Computed values

* ordered Ga₀.₁₂₅Al₀.₈₇₅N (Cm), Ru on the Ga site, chemically ordered alloy: DD-RSH-CAM distance from the Ru atom to its nearest neighbour, N (charge +3) 1.84 Å, displacement of the Ru atom from the lattice site (charge +3) 0.05 Å, distance from the Ru atom to its nearest neighbour, N (charge +2) 1.86 Å, displacement of the Ru atom from the lattice site (charge +2) 0.11 Å, distance from the Ru atom to its nearest neighbour, N (charge +1) 1.93 Å, displacement of the Ru atom from the lattice site (charge +1) 0.11 Å
* ordered In₀.₁₂₅Al₀.₈₇₅N (Cm), Ru on the Al site, chemically ordered alloy, 4b site, 4 N neighbors, mean bond length 1.90 Å: DD-RSH-CAM distance from the Ru atom to its nearest neighbour, N (charge +3) 1.84 Å, displacement of the Ru atom from the lattice site (charge +3) 0.06 Å, distance from the Ru atom to its nearest neighbour, N (charge +2) 1.86 Å, displacement of the Ru atom from the lattice site (charge +2) 0.09 Å, distance from the Ru atom to its nearest neighbour, N (charge +1) 1.94 Å, displacement of the Ru atom from the lattice site (charge +1) 0.10 Å
* ordered Sc₀.₁₂₅Al₀.₈₇₅N (Cm), Ru on the Sc site, chemically ordered alloy: DD-RSH-CAM distance from the Ru atom to its nearest neighbour, N (charge +3) 1.84 Å, displacement of the Ru atom from the lattice site (charge +3) 0.01 Å, distance from the Ru atom to its nearest neighbour, N (charge +2) 1.86 Å, displacement of the Ru atom from the lattice site (charge +2) 0.06 Å, distance from the Ru atom to its nearest neighbour, N (charge +1) 1.92 Å, displacement of the Ru atom from the lattice site (charge +1) 0.06 Å
* YAl3N4 (Cm), interstitial Ru, an ordered alloy: r2SCAN distance from the Ru atom to its nearest neighbour, N (charge 0) 1.91 Å, distance from the Ru atom to its nearest neighbour, N (charge -1) 2.05 Å, distance from the Ru atom to its nearest neighbour, N (charge -2) 2.19 Å
* wurtzite gallium nitride (P6₃mc), Ru in an interstitial position: r2SCAN distance from the Ru atom to its nearest neighbour, N (charge +3) 2.11 Å, distance from the Ru atom to its nearest neighbour, N (charge +2) 2.20 Å, distance from the Ru atom to its nearest neighbour, N (charge +1) 2.19 Å, distance from the Ru atom to its nearest neighbour, N (charge -1) 1.98 Å
* wurtzite AlN (P63mc), interstitial Ru: r2SCAN distance from the Ru atom to its nearest neighbour, N (charge +3) 2.02 Å, distance from the Ru atom to its nearest neighbour, N (charge +2) 2.15 Å, distance from the Ru atom to its nearest neighbour, N (charge +1) 2.24 Å, distance from the Ru atom to its nearest neighbour, N (charge 0) 2.18 Å, distance from the Ru atom to its nearest neighbour, N (charge -1) 1.97 Å, distance from the Ru atom to its nearest neighbour, N (charge -2) 2.07 Å
* h-BN (P63/mmc), Ru on B's site: DD-RSH-CAM distance from the Ru atom to its nearest neighbour, N (charge +2) 1.81 Å, displacement of the Ru atom from the lattice site (charge +2) 1.04 Å, distance from the Ru atom to its nearest neighbour, N (charge +1) 1.84 Å, displacement of the Ru atom from the lattice site (charge +1) 1.10 Å, distance from the Ru atom to its nearest neighbour, N (charge 0) 1.89 Å, displacement of the Ru atom from the lattice site (charge 0) 1.15 Å